Computed values

DFT-PBE predicts that hexagonal Cd2Bi (space group No. 194) has a density of 8.917 g/cm³, a mean distance to the nearest neighbour of 3.098 Å, a lattice constant a of 5.487 Å, a lattice constant c of 6.196 Å and a shortest distance from Bi to another atom of 3.098 Å.

DFT-PBE gives D019 Fe3Ga (space group P63/mmc) a density of 8.111 g/cm³, a mean distance to the nearest neighbour of 2.506 Å, a lattice constant a of 5.175 Å, a lattice constant c of 4.189 Å and a mean distance from the Fe site to its 12 nearest neighbours of 2.574 Å.

rev-vdW-DF2 predicts that rhombohedral Hf2Si3C4Ge (space group No. 160) has a density of 6.833 g/cm³, a mean distance to the nearest neighbour of 2.006 Å, a lattice constant a of 3.176 Å, a lattice constant c of 46.89 Å and a mean distance from the Hf site to its first shell of neighbours of 2.131 Å.

PBE+D3(BJ) predicts that TaTiSe4 (space group P-6m2) has a density of 7.303 g/cm³, a mean distance to the nearest neighbour of 2.575 Å, a lattice constant a of 3.435 Å, a lattice constant c of 12.12 Å and a mean distance from the Ti site to its 6 nearest neighbours of 2.554 Å.

DFT (r2SCAN) gives AlB2-type WB2 (space group P6/mmm) a density of 12.97 g/cm³, a mean distance to the nearest neighbour of 1.964 Å, a lattice constant a of 3.012 Å, a lattice constant c of 3.348 Å and a mean distance from the W site to its 12 nearest neighbours of 2.414 Å. When it is measured, a = 3.02, c = 3.05 Å (AlB2 type). When WB2 (hexagonal) is measured, the density is 12.75 g/cm³.

DFT-PBEsol predicts that orthorhombic Nb3Zn (space group No. 25) has a density of 8.491 g/cm³, a mean distance to the nearest neighbour of 2.649 Å, a lattice constant a of 2.649 Å, a lattice constant b of 4.787 Å, a lattice constant c of 5.306 Å and a mean distance from the Nb site to its 12 nearest neighbours of 2.891 Å.

DFT-PBEsol predicts that zinc-blende cadmium selenide (space group No. 216) (under biaxial strain of -1% in the (001) plane) has a density of 5.663 g/cm³, a mean distance to the nearest neighbour of 2.632 Å, a shortest distance from Se to its first shell of neighbours of 2.632 Å, a longest distance from Se to its first shell of neighbours of 2.632 Å and a strain normal to the (001) plane of 1.428 %. As measured, unstrained CdSe (zincblende, F-43m) has a density of 5.74 g/cm³ (300 K).

DFT-PBEsol gives rhombohedral PbSnTe2 (space group No. 166) a density of 7.471 g/cm³, a mean distance to the nearest neighbour of 3.168 Å, a lattice constant a of 4.500 Å, a lattice constant c of 22.09 Å and a mean distance from the Te site to its 6 nearest neighbours of 3.185 Å.